Calculated properties

| compound | symmetry | functional | result |
|---|---|---|---|
| ordered Na0.5Li0.5YCl4 | Cmmm | r2SCAN+rVV10 | average Bader volume of Na 9.0 Å³; average Bader volume of Li 3.9 Å³; average Bader volume of Y 14.0 Å³; average Bader volume of Cl 33.8 Å³ |
| Ti5FeSb3 | P63/mcm | r²SCAN | average Bader volume of Ti 11.8 Å³; average Bader volume of Fe 16.8 Å³; average Bader volume of Sb 27.4 Å³ |
| CsBaPaO4 | I4mm | r²SCAN | average Bader volume of Cs 32.1 Å³; average Bader volume of Ba 27.1 Å³; average Bader volume of Pa 15.5 Å³; average Bader volume of O 16.1 Å³ |
| Li2PbTiO4 | Pmn21 | r²SCAN | average Bader volume of Li 3.3 Å³; average Bader volume of Pb 23.2 Å³; average Bader volume of Ti 8.3 Å³; average Bader volume of O 16.5 Å³ |
| CaCuO(AsO4) | P212121 | r²SCAN | average Bader volume of Ca 12.4 Å³; average Bader volume of Cu 8.8 Å³; average Bader volume of As 7.6 Å³; average Bader volume of O 14.3 Å³ |
| C8H14ClN3O4 | P-1 | r2SCAN+rVV10 | average Bader volume of C 7.1 Å³; average Bader volume of H 5.3 Å³; average Bader volume of O 16.6 Å³; average Bader volume of N 10.4 Å³; average Bader volume of Cl 36.2 Å³ |
| Hf3Mn2In | P4/mmm | r²SCAN | average Bader volume of Hf 15.4 Å³; average Bader volume of Mn 17.7 Å³; average Bader volume of In 24.3 Å³ |
| La2CoGaSb | P4/mmm | r2SCAN+rVV10 | average Bader volume of La 23.3 Å³; average Bader volume of Co 16.7 Å³; average Bader volume of Ga 21.4 Å³; average Bader volume of Sb 41.2 Å³ |